Calculations on one impact of a neutral 25 eV Ar atom on Si(100)-(2×1), with one Cl on each dimer atom (incident along the normal, aimed at a point 0.1 Å from the highest Si atom, on a line that passes 0.75 Å from Cl 1.9 Å above the top and 0.10 Å from Si at the top, slab at 0 K) with r2SCAN+rVV10 on r2SCAN geometries (remark: not checked against measurements; a longer run might end differently; one trajectory, not a mean; too near zero to tell its sign) yield a net energy change of the relaxed slab plus any departed species at rest, relative to the pristine slab and the free projectile of 0.01 eV.
Calculations on one impact of a neutral 50 eV Ar atom on α-cristobalite SiO2 (101) with 4.9 Q3 silanols/nm², after 2.5 HF/nm² was added (normal incidence, impact line 1.30 Å from an O atom 1.1 Å below the top and 0.26 Å from a Si atom 2.1 Å below the top, slab at 0 K) with r2SCAN meta-GGA (remark: not checked against measurements; a longer run might end differently; one trajectory, not a mean) yield a net energy change of the relaxed slab plus any departed species at rest, relative to the pristine slab and the free projectile of 4.73 eV.
With r2SCAN meta-GGA, we obtain for one impact of a neutral 25 eV Ne atom on fluorinated monoclinic HfO2(-111), with 18.3 F per nm² (incident along the normal, on a line that passes 1.14 Å from F 1.0 Å above the top and 1.30 Å from Hf 0.5 Å below the top, slab at 0 K) (remark: not checked against measurements; one trajectory, not a mean) a permanent energy change from the Ne impact (relaxed slab with the Ne and any ejected species at rest, vs. untouched slab and free projectile) of 2.74 eV.